| crystal | space group | system | theory | result |
|---|---|---|---|---|
| YPtSn | F-43m | - | LDA | mean density of states in a window of roughly ±0.2 eV centred on E_F 1.111 states/eV per atom; ⟨v_F⟩ 2.808 10⁵ m/s |
| CrFeNi2P2 | P-62m | +1.5% biaxial strain in the (0001) plane | PBE | theoretical E_gap 0.00 eV |
| Ta2Se8I | I422 | - | PET-OMat-S (machine-learned potential) | cell volume per atom 28.4 A^3/atom |
| intermetallic CoAuRuAl | Pmmm, #47 | P = 9 GPa | PBEsol | magnetization M 0.57 μB per atom |